A surface Zr atom (bonded to 7 O, and to F of the adsorbate; 1.6 Å below the adsorbate-free surface's top heavy atom) beside reacted SiF4 (split into F3Si (on O and Zr) and F (on Zr)) on clean monoclinic ZrO₂(1̄11) surface (coverage 0.75 per nm²) was studied in r²SCAN on r²SCAN+rVV10 geometries (remark: other products may be lower), where its Zr Bader charge (ground state) equals 2.66 e and its Zr Bader charge (core-hole state, incl. hole charge) equals 2.71 e.